Simulation summary

clean Rh(111) single-crystal surface, ordered monolayer of the phosphonic acid C6H7O3P (R-PO(OH)2 → RPO3H* + ½ H2, R = phenyl), 4.02 molecules per nm², 2 per cell | optB88-vdW on rev-vdW-DF2 geometries (remark: not checked against measurements) | energy of reaction per attached molecule starting from the unfunctionalised substrate and the gas (negative if downhill): -2.12 eV
hydroxylated rutile SnO2(110), with 4.7 terminal OH and 4.7 bridging OH per nm², ordered monolayer of the silanetriol C6H8O3Si (O-H* + R-Si(OH)3 → O-Si(OH)2R* + H2O, R = phenyl), 3.11 molecules per nm², 2 per cell | BEEF-vdW on rev-vdW-DF2 geometries (remark: not checked against measurements; sensitive to the slab's thickness; the silanes aren't cross-linked; includes a rearrangement of the surface) | energy of reaction per attached molecule starting from the unfunctionalised substrate and the gas (negative if downhill): -0.32 eV
clean Cu(100) single-crystal surface, ordered monolayer of the sulfonic acid C10H5F17O3S (R-SO3H → RSO3* + ½ H2, R = 1H,1H,2H,2H-perfluorodecyl), 2.25 molecules per nm², 1 per cell | rev-vdW-DF2 (remark: not checked against measurements) | energy of reaction per attached molecule starting from the unfunctionalised substrate and the gas (negative if downhill): -1.81 eV | SAM formation energy per area vs the unfunctionalized surface and gas-phase precursor (favorable when negative): -4.1 eV/nm² | Φ_bare: 4.81 eV
bare anatase TiO2(101), ordered monolayer of C6H6O (R-OH → RO* + H*, R = phenyl, H* on a surface anion), 2.58 molecules per nm², 1 per cell | r2SCAN+rVV10 on rev-vdW-DF2 geometries (remark: not checked against measurements) | energy of reaction per attached molecule starting from the unfunctionalised substrate and the gas (negative if downhill): -1.40 eV
clean rutile GeO2(110), ordered monolayer of the thiol C10H5F17S (R-SH → RS* + H*, R = 1H,1H,2H,2H-perfluorodecyl, H* on a surface anion), 2.24 molecules per nm², 2 per cell | rev-vdW-DF2 (remark: not checked against measurements; sensitive to the slab's thickness) | energy of reaction per attached molecule starting from the unfunctionalised substrate and the gas (negative if downhill): -2.16 eV | SAM formation energy per area vs the unfunctionalized surface and gas-phase precursor (favorable when negative): -4.8 eV/nm²
bare RuAl(110), ordered monolayer of the alkyne C8H6 (R-C≡CH → RCC* + ½ H2, R = phenyl), 3.99 molecules per nm², 2 per cell | optB88-vdW on rev-vdW-DF2 geometries (remark: not checked against measurements; r2SCAN+rVV10's magnetism here may be an artefact) | energy of reaction per attached molecule starting from the unfunctionalised substrate and the gas (negative if downhill): -2.55 eV
clean Re(0001) single-crystal surface, ordered monolayer of the amine C4H11N (R-NH2 → RNH2*, R = butyl), 4.36 molecules per nm², 2 per cell | r2SCAN+rVV10 on rev-vdW-DF2 geometries (remark: not checked against measurements) | energy of reaction per attached molecule starting from the unfunctionalised substrate and the gas (negative if downhill): -1.31 eV | Φ_bare: 5.17 eV
clean Ta(110) single-crystal surface, ordered monolayer of the alcohol C18H38O (R-OH → RO* + ½ H2, R = octadecyl), 4.35 molecules per nm², 1 per cell | r2SCAN+rVV10 on rev-vdW-DF2 geometries (remark: not checked against measurements) | energy of reaction per attached molecule starting from the unfunctionalised substrate and the gas (negative if downhill): -3.77 eV | Φ_bare: 5.00 eV
bare β-Ga2O3(010), ordered monolayer of the amine C4H11N (R-NH2 → RNH2*, R = butyl), 4.37 molecules per nm², 3 per cell | rev-vdW-DF2 (remark: not checked against measurements; the uncoated surface has a lower, rebuilt form; includes a rearrangement of the surface) | energy of reaction per attached molecule starting from the unfunctionalised substrate and the gas (negative if downhill): -1.86 eV | SAM formation energy per area vs the unfunctionalized surface and gas-phase precursor (favorable when negative): -8.1 eV/nm²
bare m-ZrO2(001) surface, ordered monolayer of the sulfonic acid C12H26O3S (R-SO3H → RSO3* + H*, R = dodecyl, H* on a surface anion), 3.73 molecules per nm², 1 per cell | BEEF-vdW on rev-vdW-DF2 geometries (remark: not checked against measurements; the surface may rebuild to a lower form) | energy of reaction per attached molecule starting from the unfunctionalised substrate and the gas (negative if downhill): -2.81 eV
clean (10-10) facet of GaN, ordered monolayer of the phosphonic acid C11H25O3P (R-PO(OH)2 → RPO3H* + H*, R = undecyl, H* on a surface anion), 3.04 molecules per nm², 1 per cell | BEEF-vdW on rev-vdW-DF2 geometries (remark: not checked against measurements; protons moved, so the layer isn't quite the equation's product) | energy of reaction per attached molecule starting from the unfunctionalised substrate and the gas (negative if downhill): -5.47 eV
alpha-phase Al2O3 with a clean exposed (1-102) plane, ordered monolayer of the sulfonic acid C4H10O3S (R-SO3H → RSO3* + H*, R = butyl, H* on a surface anion), 2.74 molecules per nm², 2 per cell | r2SCAN+rVV10 on rev-vdW-DF2 geometries (remark: not checked against measurements) | energy of reaction per attached molecule starting from the unfunctionalised substrate and the gas (negative if downhill): -3.92 eV
clean (001) surface of tetragonal, β-Mo2N-structured W2N, ordered monolayer of the amine C18H39N (R-NH2 → RNH2*, R = octadecyl), 5.46 molecules per nm², 1 per cell | optB88-vdW on rev-vdW-DF2 geometries (remark: not checked against measurements; the uncoated surface has a lower, rebuilt form) | energy of reaction per attached molecule starting from the unfunctionalised substrate and the gas (negative if downhill): -3.30 eV
H-passivated Si(110) surface with one H per top-layer Si, ordered monolayer of the alkyne C12H5F17 (Si-H* + R-C≡CH → Si-CH=CHR*, R = 1H,1H,2H,2H-perfluorodecyl), 2.39 molecules per nm², 1 per cell | BEEF-vdW on rev-vdW-DF2 geometries (remark: not checked against measurements) | energy of reaction per attached molecule starting from the unfunctionalised substrate and the gas (negative if downhill): -2.70 eV
bare Al(111), ordered monolayer of the amine C18H39N (R-NH2 → RNH2*, R = octadecyl), 3.63 molecules per nm², 1 per cell | rev-vdW-DF2 (remark: not checked against measurements; a thicker slab binds a little more weakly) | energy of reaction per attached molecule starting from the unfunctionalised substrate and the gas (negative if downhill): -2.19 eV | SAM formation energy per area vs the unfunctionalized surface and gas-phase precursor (favorable when negative): -7.9 eV/nm²
clean Ag(111) single-crystal surface, ordered monolayer of the phosphonic acid C11H23O3P (R-PO(OH)2 → RPO3H* + ½ H2, R = undec-10-enyl), 3.47 molecules per nm², 1 per cell | optB88-vdW on rev-vdW-DF2 geometries (remark: not checked against measurements) | energy of reaction per attached molecule starting from the unfunctionalised substrate and the gas (negative if downhill): -2.38 eV
clean Ir(111) single-crystal surface, ordered monolayer of the carboxylic acid C7HF5O2 (R-COOH → RCOO* + ½ H2, R = pentafluorophenyl), 2.62 molecules per nm², 1 per cell | optB88-vdW on rev-vdW-DF2 geometries (remark: not checked against measurements; a thicker slab probably binds a little more strongly) | energy of reaction per attached molecule starting from the unfunctionalised substrate and the gas (negative if downhill): -1.26 eV
bare AlN(10-10), ordered monolayer of the thiol C11H24OS (R-SH → RS* + H*, R = 11-hydroxyundecyl, H* on a surface anion), 4.32 molecules per nm², 2 per cell | r2SCAN+rVV10 on rev-vdW-DF2 geometries (remark: not checked against measurements) | energy of reaction per attached molecule starting from the unfunctionalised substrate and the gas (negative if downhill): -4.10 eV
clean Nb(110) single-crystal surface, ordered monolayer of the thiol C18H38S (R-SH → RS* + ½ H2, R = octadecyl), 4.34 molecules per nm², 1 per cell | rev-vdW-DF2 (remark: not checked against measurements) | energy of reaction per attached molecule starting from the unfunctionalised substrate and the gas (negative if downhill): -4.19 eV | SAM formation energy per area vs the unfunctionalized surface and gas-phase precursor (favorable when negative): -18.2 eV/nm² | Φ_bare: 4.68 eV
adsorbate-free wurtzite-structure ZnO(10-10), ordered monolayer of the phosphonic acid C11H26NO3P (R-PO(OH)2 → RPO3H* + H*, R = 11-aminoundecyl, H* on a surface anion), 3.98 molecules per nm², 2 per cell | optB88-vdW on rev-vdW-DF2 geometries (remark: not checked against measurements; a proton has passed between the heads, so the equation gives their average form) | energy of reaction per attached molecule starting from the unfunctionalised substrate and the gas (negative if downhill): -4.35 eV
clean (100) facet of MgO, ordered monolayer of the carboxylic acid C9H18O2 (R-COOH → RCOO* + H*, R = octyl, H* on a surface anion), 4.55 molecules per nm², 2 per cell | BEEF-vdW on rev-vdW-DF2 geometries (remark: not checked against measurements) | energy of reaction per attached molecule starting from the unfunctionalised substrate and the gas (negative if downhill): -1.82 eV
pristine (0001) surface of hexagonal La2O3, ordered monolayer of the amine C4H11N (R-NH2 → RNH2*, R = butyl), 3.74 molecules per nm², 2 per cell | r2SCAN+rVV10 on rev-vdW-DF2 geometries (remark: not checked against measurements) | energy of reaction per attached molecule starting from the unfunctionalised substrate and the gas (negative if downhill): -1.06 eV
bare Pt(111), ordered monolayer of C6H6O (R-OH → RO* + ½ H2, R = phenyl), 3.75 molecules per nm², 1 per cell | optB88-vdW on rev-vdW-DF2 geometries (remark: not checked against measurements) | energy of reaction per attached molecule starting from the unfunctionalised substrate and the gas (negative if downhill): -0.45 eV
clean Ni(111) single-crystal surface, ordered monolayer of the phosphonic acid C6H7O3P (R-PO(OH)2 → RPO3* + H2, R = phenyl), 3.21 molecules per nm², 1 per cell | r2SCAN+rVV10 on rev-vdW-DF2 geometries (remark: not checked against measurements) | energy of reaction per attached molecule starting from the unfunctionalised substrate and the gas (negative if downhill): -1.65 eV | Φ_bare: 5.01 eV